Compound & System & Method & Remark & Ordinary low-field Hall coefficient R$_H$ for B ∥ a at 295 K (negative for electrons) [×10⁻¹⁰ m³/C] & low-field Hall coefficient R$_0$ for H ∥ b at T = 295 K [×10⁻¹⁰ m³/C] & Ordinary weak-field Hall coefficient at 295 K with the field along the c axis (negative for electron-like carriers) [×10⁻¹⁰ m³/C] & Ordinary ⟨R$_H$⟩ (295 K, B → 0, orientation average) [×10⁻¹⁰ m³/C] \\
\hline
orthorhombic Ni$_3$Sb & r²SCAN geometry, a < c < b setting & HSE06 + Boltzmann transport with a constant relaxation time & the same calculation in r2SCAN missed its lab check on Hall coefficients for a constant mean free path & 1.70 & -0.304 & 0.007 & 0.468 \\